Q: What does DFT-PBEsol give for randomly placed S atoms on N sites in ZrN (Fm-3m) (12.0 per 100 lattice sites, or 24% of the N sites)?
A: The density of states at the Fermi level is 0.37 states/(eV atom).

Task: estimate the rev-vdW-DF2//r²SCAN+rVV10 result for the reaction SiH3* + H* → SiH2* + H2(g) (elimination from an adsorbed fragment; the group's H leaves with the other site's H) at an atom of a step's edge and a top atom bonded to it (C-SiH3 and Si-H) on stepped 4H-SiC(0001) surface with bilayer steps, H-terminated except at the reaction site (in-plane supercell area 2.62 nm²) (remark: not checked against measurements).
Answer: activation energy from the start of the reaction path 3.01 eV and reverse barrier from the adsorbed products 1.28 eV

Q: What does r²SCAN+rVV10//rev-vdW-DF2 give for the reaction RuCp2* → Ru(Cp)* + (Cp)* on Ru(10-15) precovered with 1.8 (Cp) per nm² (slab cell with a surface area of 1.69 nm²) (remark: the same calculation in rev-vdW-DF2 missed its lab check on clean surfaces' barriers)?
A: The energy of the activated complex relative to the reactant in the gas phase is -2.77 eV.

Q: What does DFT-HSE06 give for the Na(Ga) defect in GaAs (charge -1, spin 1/2, about C3v symmetry, nucleus: Ga with 4 As at 2.41 to 2.47 Å, 6.71 Å from the atom with the most spin, mean of 3 alike)?
A: The Voronoi spin population of the atom is 0.004 electrons and the p-projected spin magnetization within the atom's PAW sphere is 0.004 electrons.

Task: estimate the DFT-r2SCAN result for a Si dangling bond (backed by two Si and one O) with As in place of the Si near the interface of Al2O3 on Si(001) (0.6 Å into the Si from interface 2, the lower (001) face of Si against Al2O3) (remark: one site in one model; the same calculation in HSE06 missed its lab check).
Answer: -1/-2 CTL with respect to the VBM of Si 0.72 eV

Q: What does DFT-r2SCAN give for an O atom (bonded to 1 Ga and 2 Zn; 2.47 Å from the defect) at interstitial H (charge -1; as H on metal; nearest metals In at 1.8 Å, Zn at 1.9 Å, Zn at 2.5 Å, Zn at 3.0 Å and Zn at 3.0 Å) in amorphous phase of In-Ga-Zn-O with 1:3:6 cation stoichiometry (remark: such values missed their lab check; a learned potential made the glass; usually not the lowest form at this charge)?
A: The ¹⁷O QCC (C_Q) is 5.53 MHz and the electric field gradient asymmetry parameter is 0.84.

Q: What does PBEsol ΔSCF on r²SCAN+rVV10 geometries give for a surface Ti atom (bonded to 5 O, and to Cl of the adsorbate; 0.8 Å below the adsorbate-free surface's top heavy atom) beside intact adsorbed Cl2 on pristine anatase TiO2(101) (adsorption density 0.86 nm⁻²) (remark: its lab check passed, but had no case like this; less sure for a transition metal in a compound)?
A: The ΔE_B(Ti 2p3/2) relative to the substrate line is -0.10 eV.

Task: estimate the DD-PBE0 on r²SCAN geometries result for a single Ga interstitial in amorphous SiOₓ, x = 1.75 (charge state q = +1, electron chemical potential at midgap, average over the cells' most stable sites) (remark: not checked against measurements; the glass is a bond-switching model).
Answer: formation energy with μ_Ga set to the energy of an isolated Ga atom -1.11 eV

Q: What does DFT (LDA) give for non-polar orthorhombic (Pbcn) HfO2 with Al on 9.38% of the cation sites and V on 9.38% of the cation sites (stress-free, one quasi-random Hf26Al3V3O64 cell) (remark: not checked against measurements)?
A: The shortest pseudocubic lattice parameter is 4.809 Å, the b_pc (a_pc ≤ b_pc ≤ c_pc) is 5.051 Å and the longest pseudocubic axis is 5.560 Å.

Q: What does DFT-HSE06 give for the I(C) defect in cubic diamond (C) (charge state +2, 1 unpaired electron) (remark: from a small supercell, whose images affect the defect strongly)?
A: The on-site spring constant k_min of iodine in the most compliant direction is 43.6 eV/Å², the on-site force constant of I along the intermediate principal axis is 53.5 eV/Å² and the on-site spring constant k_max of iodine in the direction of greatest stiffness is 54.1 eV/Å².

Task: estimate the detailed balance with unit sticking on optB88-vdW//rev-vdW-DF2 result for HBr* on TiSi2(131) (C54 phase, Si/Ti termination, cell with a < b < c) (remark: the same calculation in rev-vdW-DF2 missed its lab check on binding energies; some starts fell apart, so it may be short-lived).
Answer: log10 of the desorption rate constant in s⁻¹ at 200 °C 7.4, log10 of the desorption rate constant in s⁻¹ at 300 °C 8.6 and log10 of the desorption rate constant in s⁻¹ at 400 °C 9.4

Task: estimate the DFT-HSE06 result for Fe on Ga's site next to Zn on Ga's site in wurtzite GaN (P63mc) (charge -1, spin 5/2, about Cs symmetry, nucleus: Fe with 4 N at 1.92 to 1.98 Å, part of the defect and with the most spin) (remark: transition-metal guests' couplings missed their lab check; the orbital term is left out, and may be large).
Answer: ⁵⁷Fe hyperfine coupling constant A_1 (principal values A_1, A_2, A_3 in order of increasing magnitude) -15.1 MHz, ⁵⁷Fe principal HFCC (middle of the three by magnitude) -15.1 MHz, principal ⁵⁷Fe hyperfine coupling constant of largest magnitude -15.5 MHz and core spin-polarisation part of the isotropic HFCC a_iso of ⁵⁷Fe -27.2 MHz

Task: estimate the r²SCAN+rVV10 result for scandium-doped ZrO2, antipolar orthorhombic phase (Pbca), 12.5% of cation sites doped, 3.12% of oxygen sites vacant as compensation (in-plane lattice fixed to the polar phase's (001) plane at 0% biaxial strain, most stable orientation of this phase, one Zr28Sc4O62 special quasirandom structure).
Answer: Q_Bader(Sc), mean 2.12 e, Q_Bader(Zr), mean 2.68 e and Q_Bader(O), mean -1.35 e

Q: What does rev-vdW-DF2 give for the transition state for diffusion of H into the Mo/Si-terminated tetragonal MoSi2(110) surface (H coverage 1.9 atoms/nm², between the most stable surface site and the most stable subsurface site up to 2.15 Å deep)?
A: The vibrational wavenumber of H in the frozen host (lower of two modes normal to the path) is 928 cm^-1 and the frequency ν of the stiffer of the two H vibrations perpendicular to the diffusion path, host held fixed is 1939 cm^-1.

Task: estimate the harmonic transition-state theory on RPBE//rev-vdW-DF2 result for the reaction SiH3CH3* → CH3* + SiH3* on Ru/Si-terminated CsCl-type RuSi(110) precovered with 2.1 tmm per nm² (0.97 nm² cell, tmm: trimethylenemethane) (remark: the surface itself rearranges).
Answer: log10 of the reverse rate coefficient in s⁻¹ per surface site at 300 °C, for unit coverages of the reacting species -3.7 and log10(reaction probability per collision from the gas) at 300 °C, site blocking by the layer ignored -18.8

Task: estimate the DFT-r2SCAN result for substitutionally Nb-doped MgZnO2 (Pmc21), Nb_Zn on 3.12% of the Zn sites, 6.6×10²⁰ cm⁻³ (ordered alloy phase, periodic dopants in the neutral charge state, undoped r2SCAN lattice vectors, spin-orbit effects omitted) (remark: not checked against measurements).
Answer: average energy of the next-to-lowest majority-spin Nb d band within the conduction band, from the valence band edge 4.90 eV, minimum energy of the second-lowest majority-spin Nb d band within the conduction band, measured from the valence-band edge 4.79 eV, upper edge of the second-lowest majority-spin Nb d resonance in the conduction band relative to the VBM 5.10 eV, niobium (Nb) d level filling, second-lowest majority-spin level in the conduction band 0.0 % and Nb site projection of the second-lowest spin-majority Nb d-derived conduction-band state 54 %

Task: estimate the PBEsol on HSE06 geometries result for the F(O)-Li(Ga) associate in β-Ga2O3 (C2/m, #12) (charge +1, spin 1, on the Ga site with 4 O at a mean 1.84 Å and the O site with 3 Ga at a mean 1.91 Å, about Cs symmetry, nucleus: Ga with 4 O at 1.83 to 1.86 Å, 3.31 Å from the atom with the most spin, mean of 2 alike) (remark: the isotropic part lacks core polarization).
Answer: Fermi contact term for ⁶⁹Ga -11.6 MHz and ⁶⁹Ga anisotropic hyperfine parameter b (A∥ = a + 2b) 0.36 MHz

Task: estimate the DFT-r2SCAN result for zinc replacing silicon at the Shockley partial of 30° character in Si (Fd-3m, #227) (Burgers vector 1/6⟨112⟩, line along ⟨110⟩, glide plane (111), core structure: glide set, with its core atoms paired along the line, one defect per 15.4 Å of line).
Answer: shortest interatomic distance to Zn at the core in charge state 0 2.39 Å, Loewdin partial charge of the zinc atom at the dislocation core, for overall defect charge 0 1.23 e, separation between the most favourable binding site and the centre of the dislocation core in charge state 0 2.0 Å and excess Voronoi volume, in the undecorated dislocation core, of the lowest-energy site for defect charge 0 8.2 %

Task: estimate the DFT-HSE06 result for Hf on Si's site next to interstitial F in α-quartz SiO2 (P3221) (in its lowest form at each charge) (remark: not checked against measurements).
Answer: lowest eigenvalue of the elastic dipole tensor in charge state -1, with the Fermi level at the VBM (positive for lattice expansion) 4.2 eV, middle eigenvalue of the elastic dipole tensor, charge state -1, E_F at the valence band maximum (positive for lattice expansion) 7.4 eV and largest elastic dipole eigenvalue at charge -1, Fermi energy at the valence-band maximum (positive if the lattice expands) 16.9 eV

Q: What does LC-ωPBE-D3(BJ)/SMD//B3LYP-D4 give for the aqueous cleavage of the Si-Si bond of SiH(OSiH3)(SiH3)-SiH3 (a cluster model of silicon's native oxide) by HF with H3O⁺ (1 M pre-complexed etchant, +3 explicit H2O, direct reaction, no adduct formed) (remark: this method missed its lab check)?
A: The largest free energy barrier at 25 °C measured from the reactants or any preceding minimum is 140.7 kJ/mol and the base-10 logarithm of the per-bond Eyring rate in s⁻¹ at 25 °C and a pre-associated etchant concentration of 1 mol L⁻¹ is -11.9.

Q: What does DD-PBE0 give for H at an interstitial site in amorphous In-Si-Zn oxide (In:Si:Zn = 3:1:2 at. ratio) (E_F = E_CBM, μ = ½E(H2)) (remark: a learned potential made the glass; not checked against measurements; some of its traps are shallow in r2SCAN, and may ionise in a larger cell)?
A: The standard deviation of the site-dependent formation energy for the charge state q = -1 is 0.45 eV.

Q: What does transition-state theory on RPBE with r²SCAN+rVV10's prefactor give for a single In adatom on Au(100) (remark: the same calculation in r2SCAN+rVV10 missed its lab check on barriers)?
A: The adatom hop rate per path along the easy diffusion direction at 25 °C is 5.7e+07 s⁻¹, the adatom hop rate per path along the easy diffusion direction at 100 °C is 4.9e+08 s⁻¹, the adatom hop rate per path along the easy diffusion direction at 250 °C is 5.8e+09 s⁻¹ and the adatom hop rate per path along the easy diffusion direction at 400 °C is 2.3e+10 s⁻¹.

Task: estimate the LAK on r²SCAN geometries result for an In atom (bonded to 6 O; 2.25 Å from the defect) at an O vacancy with one H 3.9 Å away (charge -1; as H on metal; the missing O was bonded to 1 In, 2 Ga and 1 Zn; the metals nearest to the vacant site are Ga at 1.8 Å, In at 2.0 Å, In at 2.2 Å, Zn at 2.5 Å and In at 3.2 Å) in amorphous phase of In-Ga-Zn-O with 1:2:1 cation stoichiometry (remark: such values missed their lab check, which had only other elements; a learned potential made the glass; the structure isn't a minimum in HSE06; metals trap two of the electrons, and in HSE06 such forms are almost never as stable as charge +1).
Answer: C_Q(¹¹⁵In) -131 MHz

Task: estimate the r²SCAN molecular dynamics result for the recoil ejection of HfF from the surface of amorphous HfO2 bearing F, in a rearranged configuration (Hf at z_top − 3.49 Å (z_top = highest atom), HfF kicked as one unit along the outward normal with its shared ligands, bonded to the surface via 4 Hf-O, 2 Hf-F and 1 F-Hf, A = 1.19 nm², T = 0 K, 26.12 eV recoil, single trajectory) (remark: a learned potential made the glass).
Answer: potential energy gain after 231.98 fs 16.21 eV, potential energy gain after 260.64 fs 16.15 eV and potential energy gain after 292.29 fs 17.01 eV